Computed values

α-cristobalite silicon(IV) oxide (P41212, tetragonal) was studied in r²SCAN (remark: doubtful: it includes the strain energy of another functional's geometry), where its energy relative to the Cc structure equals -0.90 meV/atom.
zincblende Si0.5Ge0.5 was studied in GFN1-xTB (tight binding), where its energy relative to the Cc structure equals 13.31 meV/atom.